Calculated properties

When C9H5N (P-1, No. 2) (+1.5% (001) biaxial strain) is calculated with HSE06+D3(BJ), the calculated smallest valence-to-conduction band gap at the same k-point is 3.956 eV. When TlSeS (P21/c) is calculated with rev-vdW-DF2 (remark: doubtful: the cell's symmetry or starting geometry may have kept it from a lower structure), the calculated smallest valence-to-conduction band gap at the same k-point is 0.750 eV. When LaTlS2 (R-3m) (on the lattice of ErTlS2) is calculated with HSE06, the calculated smallest valence-to-conduction band gap at the same k-point is 2.594 eV. When CdGePSb (I212121) (on the lattice of CdGePAs) is calculated with HSE06, the calculated smallest valence-to-conduction band gap at the same k-point is 0.929 eV. When WTeO6 (Cmmm, No. 65) is calculated with PBE0@PBE, the calculated smallest valence-to-conduction band gap at the same k-point is 3.572 eV. When Sn4AuK3 (Pmmn, No. 59) (2 GPa) is calculated with PBEsol, the calculated smallest valence-to-conduction band gap at the same k-point is 0.205 eV. When La3TiO4Cl5 (Pnma) (-2% biaxial strain in the (100) plane) is calculated with DD-r2SCANH+SOC, the calculated smallest valence-to-conduction band gap at the same k-point is 5.955 eV. We ran CAM-B3LYP on KGaTe2 (I-42d) and found that its calculated smallest valence-to-conduction band gap at the same k-point is 4.404 eV. We ran r²SCAN on YLaRb2O4 (P2/m, No. 10) and found that its calculated smallest valence-to-conduction band gap at the same k-point is 3.612 eV. When Li2CdGeS4 (I-42m) is calculated with B1WC, the calculated smallest valence-to-conduction band gap at the same k-point is 3.325 eV. Experiment gives Li2CdGeS4 (Pmn21) a band gap of 3.15 eV. When C20H12N4S4 (C2/c, No. 15) (2 GPa) is calculated with GW (G0W0@r2SCAN), the calculated smallest valence-to-conduction band gap at the same k-point is 2.512 eV. When VCu3Se4 (P-43m, No. 215) (Cmm2 starting geometry) is calculated with HSE06, the calculated smallest valence-to-conduction band gap at the same k-point is 2.064 eV. We ran DSH on AgC4N3 (Ima2, No. 46) and found that its calculated smallest valence-to-conduction band gap at the same k-point is 6.108 eV. When SbICl6 (P-421m, No. 113) is calculated with M08-SO, the calculated smallest valence-to-conduction band gap at the same k-point is 4.036 eV. When BaC2 (C2/m, No. 12) is calculated with HSE06, the calculated smallest valence-to-conduction band gap at the same k-point is 3.485 eV and the harmonic mean of the directional hole effective masses is 4.660 m_e. When Zn2CdMg2Se5 (I-4m2, No. 119) is calculated with optB88-vdW, the calculated smallest valence-to-conduction band gap at the same k-point is 1.552 eV.